Simulation summary

DFT-r2SCAN gives IrRu₅Sc₆ (space group Immm, No. 71) (remark: metallic, and in good metals electrons carry most of the heat) a bulk over shear modulus of 2.45, a longitudinal sound speed of 5.43 km/s, a transverse sound speed of 2.79 km/s, a mean sound speed of 3.13 km/s, a Debye temperature of 367 K and a minimum lattice thermal conductivity of 0.95 W/(m K).

DFT-r2SCAN predicts that Mg₇Ba₆ (space group R3̄m, No. 166) (remark: metallic, and in good metals electrons carry most of the heat) has a bulk over shear modulus of 1.96, a longitudinal sound speed of 2.91 km/s, a transverse sound speed of 1.60 km/s, a mean sound speed of 1.78 km/s, a Debye temperature of 157 K and a minimum lattice thermal conductivity of 0.30 W/(m K).

r2SCAN+rVV10 gives Ba3SrCu2 (space group C2/m) (remark: metallic, and in good metals electrons carry most of the heat) a bulk over shear modulus of 1.61, a longitudinal sound speed of 2.36 km/s, a transverse sound speed of 1.38 km/s, a mean sound speed of 1.53 km/s, a Debye temperature of 130 K and a minimum lattice thermal conductivity of 0.23 W/(m K).

DFT-r2SCAN gives Pd₄SrAs₃ (space group P4/mmm, No. 123) (remark: metallic, and in good metals electrons carry most of the heat) a bulk over shear modulus of 3.18, a longitudinal sound speed of 4.27 km/s, a transverse sound speed of 2.01 km/s, a mean sound speed of 2.26 km/s, a Debye temperature of 254 K and a minimum lattice thermal conductivity of 0.65 W/(m K).

DFT-r2SCAN gives AuY₂Ge (space group Amm2, No. 38) (remark: metallic, and in good metals electrons carry most of the heat) a bulk over shear modulus of 1.76, a longitudinal sound speed of 4.42 km/s, a transverse sound speed of 2.51 km/s, a mean sound speed of 2.79 km/s, a Debye temperature of 289 K and a minimum lattice thermal conductivity of 0.64 W/(m K).

DFT-r2SCAN predicts that PtAu6In (space group Amm2) (remark: metallic, and in good metals electrons carry most of the heat) has a bulk over shear modulus of 6.30, a longitudinal sound speed of 3.24 km/s, a transverse sound speed of 1.17 km/s, a mean sound speed of 1.33 km/s, a Debye temperature of 153 K and a minimum lattice thermal conductivity of 0.46 W/(m K).

DFT-r2SCAN predicts that Zn₅Ag₂Ir (space group I4/mmm, No. 139) (remark: metallic, and in good metals electrons carry most of the heat) has a bulk over shear modulus of 2.73, a longitudinal sound speed of 4.30 km/s, a transverse sound speed of 2.13 km/s, a mean sound speed of 2.40 km/s, a Debye temperature of 292 K and a minimum lattice thermal conductivity of 0.80 W/(m K).

DFT-r2SCAN predicts that YScMo2C3 (space group Cm) (remark: metallic, and in good metals electrons carry most of the heat) has a bulk over shear modulus of 1.90, a longitudinal sound speed of 6.87 km/s, a transverse sound speed of 3.82 km/s, a mean sound speed of 4.25 km/s, a Debye temperature of 525 K and a minimum lattice thermal conductivity of 1.4 W/(m K).